| formula | functional | remark | gate insulator density ρ_ins [g/cm³] | ε_∞ of the gate dielectric |
|---|---|---|---|---|
| gallium nitride covered by a-Zr0.8Nb0.2O2.1 | r²SCAN | a learned potential made the glass | 4.962 | 4.450 |